DFT results

Formula, Case, Method, Remark, "N solution energy E_sol (NH₃ as source, H₂O as by-product) [eV per N]"
free-standing (010) slab of polar orthorhombic (Pca21) HfO₂ with 6 cation layers, "polar axis c, 2×1 cell, bare, doped with 2 N for O and 1 O vacancy per 53 Å² cell, dopants in the outermost cation layer at the face with the higher vacuum level before doping", one-shot HSE06 on r²SCAN+rVV10 orbitals and geometries, not checked against measurements, 2.455